DFT results

yttrium scandium sulfide YSc2S3 (#164), (10-12) slab by DFT-r2SCAN -> work function 2.60 eV
Zr2Ga (I4/mcm), (101) surface by DFT-r2SCAN -> work function 3.59 eV
Ti5Ga4 (P63/mcm), (0001) surface by DFT-r2SCAN -> work function 3.86 eV
manganese cobalt aluminum boride Mn2CoAl2B2 (#65), (061) slab by DFT-r2SCAN -> work function 4.69 eV
HfCo2B2 (I4/mmm), (116) surface, no spin by DFT-r2SCAN -> work function 4.21 eV
TiSnSb (Fddd), (011) surface by DFT-r2SCAN -> work function 4.29 eV
CaCu5-type LaNi5, (11-20) slab by DFT-r2SCAN -> work function 3.74 eV [observed: LaNi5 (phase not stated): work function 3.47 eV (1200 to 1450 K, thermionic, at maximum emission current, thermionic emission)]
ruthenium silicide Ru3Si (#123), (101) slab by DFT-r2SCAN -> work function 4.82 eV
Cu3AsSe4 (Pmn21), (010) surface by DFT-r2SCAN -> work function 4.90 eV
yttrium molybdenum carbide YMoC2 (#62), (001) slab by DFT-r2SCAN -> work function 4.43 eV
tantalum vanadium carbide Ta2V3C4 (#12), (31-2) slab by DFT-r2SCAN -> work function 3.95 eV
intermetallic CaPt3Al2 (#191), (30-31) slab by DFT-r2SCAN -> work function 4.12 eV